Computed values

Formula & Space group & System & expt. & Theory & net magnetic moment μ [μB per atom] \\
\hline
Ni & Fm-3m & - & saturation moment per atom = 0.605 μB & PBE & 0.7 \\
rhombohedral Fe6CuSn4 & R-3m & P = 5 GPa & - & PBEsol & 1.1 \\
tetragonal Co2NiPtCu4 & P4mm & - & - & LDA (VWN) & 0.5 \\
CrCl3 & - & atomically thin sheet, cell parameters taken from CrBr3 & - & PBE & 0.8 \\